wurtzite Zn0.67Mg0.33O with 4.17% Sr on the cation sublattice, stress-free, one Zn30Mg16Sr2O48 SQS, most favourable unconstrained ferroelectric reversal path identified in a cell of 48 f.u. / r2SCAN+rVV10 (remark: not checked against measurements) / ferroelectric switching barrier 54.4 meV per formula unit
Ta (tantalum) in Im-3m, Ar on Ta's site at the ⟨100⟩ edge dislocation, ⟨100⟩(011) slip system, dislocation line along ⟨011⟩, one defect every 9.3 Å along the dislocation / r2SCAN on PBEsol geometries (remark: this method missed its lab check) / dislocation binding energy E_b (E_b > 0 means attraction) 2.29 eV
interstitial hydrogen in amorphous indium tungsten zinc oxide (In:W:Zn = 3:1:2), sample #6, 155 atoms / HSE (remark: a learned potential made the glass; not checked against measurements; the RPA puts such levels lower in energy) / depth of the (+1/-1) level below the conduction band edge with each charge state at its most stable site and only the hydride counted at -1 -0.15 eV / depth of the thermodynamic transition level ε(+1/-1) below the CBM, using the most stable site for each charge 0.30 eV
α-In2Se3-structured In2S3 bilayer, face to face through the fourfold sides, AcBbA BcCaB → AcBbA CaAbC sliding, strain: +2% biaxial, stacking order: bottom → top, anions: uppercase / r2SCAN+rVV10 (remark: not checked against measurements) / absolute vacuum-level offset across a lone α-In2Se3-type In2S3 layer on this lattice 1.599 V / C11 (2D, monolayer) 76.2 N/m / C12 (2D, monolayer) 30.0 N/m
Be-doped 4H-SiC (P6₃mc, 3.0×10²¹ cm⁻³, 6.25% of Si sites substituted), periodic charge-neutral dopants, site bordering 4 C (h), lattice of the undoped crystal from r2SCAN, site point group 3m / r²SCAN (remark: not checked against measurements; another form is close in energy, and other methods may prefer it) / mean lattice strain Δa/a on cell relaxation -0.083 % / (c − c₀)/c₀ expected on cell optimisation 0.219 % / in-plane lattice strain (⊥ c) on relaxing the cell -0.234 % / linear lattice dilation per unit dopant density -0.28 Å3 / computed lattice-strain component of ΔE_g upon doping -0.023 eV
elementary step RhCl3* → RhCl2* + Cl* on RhAl(110) (Al/Rh termination, Rh precoverage 15.8 nm⁻²), A = 1.01 nm² / RPBE//rev-vdW-DF2 (remark: the surface itself rearranges) / transition-state level on the energy profile, with the gas-phase reactant as zero -3.37 eV
wurtzite BeO in P63mc, interstitial Ru, in the lowest form on its migration path / HSE (remark: a rival form or path lies close; not checked against measurements) / relaxation volume of the defect with charge +1, electron chemical potential at the VBM 22.2 Å3 / V_rel (q = +1, E_F = CBM) 30.2 Å3
TaSi2 (tantalum disilicide) in P6_222, migration of the O interstitial / RPBE on rescaled r2SCAN geometries (remark: not checked against measurements; reaching this path from the most stable site may cost more; by separate channels that join only at a higher energy) / classical (001) in-plane migration barrier (no ZPE) 0.44 eV / ZPE-corrected (001) in-plane migration barrier (ZPE from r2SCAN) 0.43 eV
beta-Si3N4 in P63/m, C on Si's site next to Mg on Si's site, charge -1, spin 1/2, about C1 symmetry, nucleus: N with 2 Si at 1.70 Å, with the most spin / r2SCAN on HSE06 geometries (remark: in a test radical the isotropic part was over 25% off the all-electron value) / isotropic part of the nitrogen-14 hyperfine tensor 45.7 MHz / ¹⁴N anisotropic hyperfine constant b (A∥ = a + 2b) 31.3 MHz
reaction of the F⁻ anion with Si(OSiH3)(OH)2–OSiH3 (model compound for SiO2) that cleaves the Si–O linkage in water, 4 additional explicit water molecules, 1 M etchant, associative mechanism / ωB97M-V/C-PCM//B3LYP-D4 (remark: this method missed its lab check; the change with temperature is unreliable) / decadic logarithm of the Eyring–Polanyi rate per bond in s⁻¹ at 80 °C with etchant at 1 mol dm⁻³ 2.9
gaseous Mg(NH2)(OtBu), name: amido(tert-butoxo)magnesium / binary-encounter-Bethe (BEB) theory on G0W0 levels//ωB97X-D3(BJ) (remark: not checked against measurements) / electron energy at which the ionization cross section peaks 72 eV
transition state of the gas-phase ligand metathesis of ReCl5 with SiH2Cl2 yielding ReHCl4 and SiHCl3, triplet pathway / ωB97X-D3(BJ) / unsigned imaginary frequency ν_i 95 cm⁻¹ / r_Re–Si (extra reactant–reactant bond) 3.00 Å / Mayer bond index of the additional Re–Si bond joining the two reactants 0.21 / r_Cl–Si (extra reactant–reactant bond) 2.98 Å / Mayer bond index of the additional Cl–Si bond joining the two reactants 0.15 / sum of Hirshfeld charges on the atoms of the first reactant -0.03 e
OCHCH2CO adsorbed on the Ir (100) facet / RPBE//rev-vdW-DF2 (remark: the same calculation in rev-vdW-DF2 missed its lab check) / reaction energy to form it from the gases H2O, CH4 and H2 4.65 eV
gas-phase dissociative ionization e⁻ + Mg(EtCp)(NH2) → Mg(EtCp) + NH2⁺ + 2 e⁻ / r2SCAN-D4//ωB97X-D3(BJ) (remark: not checked against measurements) / thermochemical threshold at 0 K 14.43 eV
clean β-Ga2O3(010) surface, C atom (in CHO2; bonded to H and 2 O) of reacted HCOOH (split into CHO2 (on Ga) and H (on O)), surface coverage 0.73 nm⁻² / PBEsol ΔSCF on r2SCAN+rVV10 geometries (remark: its lab check passed, but had no case like this; the surface is metastable, as it has a lower form; other products may be lower; less sure, as electrons probably drifted into a level that the hole pulls down) / E_B(C 1s) (adsorbate-free surface E_vac = 0, calibrated to one experimental line) 294.84 eV
H in an interstitial position in amorphous In-Ga-Sn-Zn oxide (In:Ga:Sn:Zn = 2:1:1:2), site-averaged value / HSE06 (relaxed in HSE06) (remark: a learned potential made the glass; not checked against measurements; leaves out levels buried in the valence band, so may be too shallow; some of its traps are shallow in r2SCAN, and may ionise in a larger cell) / filled defect level E_d − E_CBM (Kohn-Sham), charge -1, as a hydroxyl beside two trapped electrons -0.88 eV